[GFN1-xTB (tight binding)] hcp Ru, (0001) plane strained biaxially by -1.6% (remark: without LO-TO splitting): highest zone-center phonon = 195 cm-1
[GW (G0W0 from r2SCAN)] C20H17ClN2O4 (space group P1), at 8 GPa: theoretical band gap = 4.91 eV